The complex formed by C substituting for O and Cl substituting for O in monoclinic Ga2O3 (charge +1, on the O site with 3 Ga at 1.84 to 1.94 Å, atom: Ga with 4 O at 1.93 to 2.32 Å, 1 C at 1.95 Å and 1 Cl at 2.42 Å, 1.9 Å from the defect) was studied in r2SCAN, where its Ga Bader charge q (ground state) equals 1.75 e and its Ga Bader charge variation ΔQ with respect to the perfect lattice equals -0.25 e.
Within r2SCAN on r2SCAN+rVV10 geometries, a surface Ga atom (bonded to 3 O, and to N of the adsorbate; 1.0 Å below the adsorbate-free surface's top heavy atom) beside reacted Zr(NMe2)4 (turned into C8H25N4Zr (with H from the slab, on Ga and O)) on amorphous InGaZnO4 with 6.9 OH per nm² (coverage 0.86 per nm²) (remark: one small patch, and a learned potential made the glass; the surface is metastable, as it has a lower form; other products may be lower) is found to have a ground-state q_Bader(Ga) of 1.84 e and a QTAIM charge of Ga in the presence of the core hole, including the hole's charge of 2.21 e.
The complex formed by B substituting for Ga and P substituting for N in GaN (charge 0, atom: Ga with 3 N at 1.93 to 1.94 Å and 1 P at 2.23 Å, 2.2 Å from the defect) was studied in r2SCAN, where its Ga Bader charge q (ground state) equals 1.43 e and its Ga Bader charge variation ΔQ with respect to the perfect lattice equals -0.18 e.
Within r2SCAN, an As antisite on the Ga site in GaAs (charge +2, atom: Ga with 4 As at 2.43 to 2.51 Å, 4.1 Å from the defect) is found to have a Ga Bader charge q (ground state) of 0.66 e and a Ga Bader charge variation ΔQ with respect to the perfect lattice of -0.01 e.